Computed values

We ran MS-PBEl on Se6Sn2Zr (space group P-31m, trigonal) (remark: doubtful: it includes the strain energy of another functional's geometry) and found that its formation energy is -0.59 eV/atom.